First-principles data

Within r2SCAN on HSE06 geometries, the beryllium-hydrogen pair (Be_{Al}–H_{i}) in AlN (aluminum nitride) (charge -1, spin 1/2, about Cs symmetry, nucleus: Al with 4 N at 1.90 to 1.92 Å and 1 H at 2.05 Å, 2.05 Å from the atom with the most spin) (remark: this charge is never the stable one) is found to have a N↑ − N↓ in the atom's Voronoi cell of 0.005 electrons.
Within PBEsol on HSE06 geometries, Ca on Ga's site next to Fe on Ga's site in wurtzite GaN (P63mc) (charge 0, spin 2, about Cs symmetry, nucleus: Fe with 4 N at 1.82 to 1.95 Å, part of the defect and with the most spin) is found to have a N↑ − N↓ in the atom's Voronoi cell of 3.112 electrons.
The carbon-sulfur pair (CO–SO) in monoclinic hafnium oxide (P2_1/c, no. 14) (charge +1, spin 1/2, on the O site with 3 Hf at a mean 2.08 Å and the O site with 3 Hf at a mean 2.08 Å, about C1 symmetry, nucleus: Hf with 6 O at 2.04 to 2.29 Å and 1 S at 2.62 Å, 3.44 Å from the atom with the most spin) was studied in PBEsol on HSE06 geometries, where its N↑ − N↓ in the atom's Voronoi cell equals 0.046 electrons.
Within r2SCAN on HSE06 geometries, zirconium-site lanthanum (LaZr) in zircon-type ZrSiO4 (charge 0, spin 1/2, about C1 symmetry, nucleus: Si with 4 O at 1.61 to 1.66 Å, 2.86 Å from the atom with the most spin) (remark: the defect's images may have set the spin's place) is found to have a N↑ − N↓ in the atom's Voronoi cell of -0.004 electrons.
Within DFT-HSE06, the fluorine-titanium pair (FC–TiSi) in 4H-silicon carbide (4H polytype, charge 0, spin 1/2, on the hexagonal site of Si and the quasi-cubic site of C, about Cs symmetry, nucleus: Si with 4 C at 1.88 to 1.90 Å, 5.21 Å from the atom with the most spin, mean of 2 alike) is found to have a N↑ − N↓ in the atom's Voronoi cell of 0.011 electrons, a s-orbital spin population in the atom's PAW sphere of 0.002 electrons, a l = 1 component of the spin population in the atom's PAW sphere of 0.003 electrons and a d-projected spin magnetization within the atom's PAW sphere of 0.002 electrons.
The beryllium-carbon pair (BeGa–CO) in beta-gallium oxide (C2/m, no. 12) (charge 0, spin 1/2, on the Ga site with 4 O at a mean 1.84 Å and the O site with 3 Ga at a mean 1.87 Å, about C1 symmetry, nucleus: C with 1 O at 1.47 Å and 2 Ga at 1.96 to 1.99 Å, part of the defect and with the most spin) was studied in r2SCAN on HSE06 geometries (remark: this charge is never the stable one), where its N↑ − N↓ in the atom's Voronoi cell equals 0.720 electrons.
The antimony-vacancy pair (SbSn–VSn) in rutile tin dioxide (charge -2, spin 1/2, about C1 symmetry, nucleus: Sb with 6 O at 1.88 to 2.07 Å, part of the defect, 5.11 Å from the atom with the most spin) was studied in DD-PBE0 on HSE06 geometries (remark: not fully relaxed), where its N↑ − N↓ in the atom's Voronoi cell equals 0.000 electrons.
Within r2SCAN on HSE06 geometries, the aluminum-fluorine pair (AlSi–FO) in zircon-type hafnium silicate (charge -1, spin 1/2, about Cs symmetry, nucleus: O with 1 Si at 1.60 Å and 2 Hf at 2.18 to 2.19 Å, 2.18 Å from the atom with the most spin, mean of 2 alike) (remark: this charge is never the stable one) is found to have a N↑ − N↓ in the atom's Voronoi cell of 0.038 electrons.
Within PBEsol on HSE06 geometries, Fe on Si's site in zinc-blende SiGe (F-43m) (an ordered alloy, charge -2, spin 2, about Td symmetry, nucleus: Ge with 4 Si at 2.39 to 2.40 Å, 6.06 Å from the atom with the most spin, mean of 12 alike) (remark: a mean over unlike nuclei or directions) is found to have a N↑ − N↓ in the atom's Voronoi cell of 0.014 electrons.
Within r2SCAN on HSE06 geometries, the germanium-magnesium pair (GeSi–MgSi) in low quartz (silica) (charge -1, spin 1/2, about C1 symmetry, nucleus: Si with 4 O at 1.61 to 1.63 Å, 3.76 Å from the atom with the most spin) (remark: HSE06, which gave the structure, may spread the hole too far) is found to have a N↑ − N↓ in the atom's Voronoi cell of -0.001 electrons.
Within PBEsol on HSE06 geometries, C on O's site next to Cl on O's site in monoclinic ZrO2 (P21/c) (charge -2, spin 1/2, on the O site with 4 Zr at a mean 2.21 Å and the O site with 3 Zr at a mean 2.09 Å, about C1 symmetry, nucleus: Zr with 6 O at 2.11 to 2.28 Å and 1 Cl at 2.41 Å, with the most spin) is found to have a N↑ − N↓ in the atom's Voronoi cell of 0.296 electrons.
Within r2SCAN on HSE06 geometries, Si on In's site next to interstitial H in zinc-blende InP (F-43m) (charge +1, spin 1/2, about C3v symmetry, nucleus: In with 4 P at 2.54 to 2.55 Å, 2.55 Å from the atom with the most spin, mean of 3 alike) (remark: this charge is never the stable one) is found to have a N↑ − N↓ in the atom's Voronoi cell of 0.002 electrons.